Simulation summary

Crystal & Space group & Method & Density of states N(E) averaged over approximately E_F ± 0.2 eV [states/eV per atom] & Highest spin moment of any atom [μ_B] \\
\hline
TbRu2B2 & I4/mmm & LDA & 6.616 & 0.000 \\